Calculated properties

Compound & Symmetry & Method & Elastic Debye temperature [K] \\
\hline
tetragonal Cu$_2$CdGeS$_4$ & I-42m & DFT (PBEsol) & 309.2 \\